[r2SCAN] amorphous InGaZnO4 with a low mass density of 5.53 g cm⁻³, O atom (bonded to 1 In, 1 Ga and 2 Zn; 3.54 Å from the defect) at interstitial H (charge +1; as a hydroxyl; nearest metals In at 2.6 Å, In at 2.6 Å, Ga at 2.8 Å, Zn at 3.1 Å and In at 3.1 Å) (remark: not checked against measurements; a learned potential made the glass; includes a lasting rearrangement of the glass; without the cell's charged background, about 0.2 eV higher per unit of positive charge; with the core hole its sign may differ): initial-state O 1s binding energy relative to the average for oxygen in the defect-free film = 0.26 eV, initial-state O 1s core-level shift (CLS) from the same atom's binding energy in the pristine structure = 0.01 eV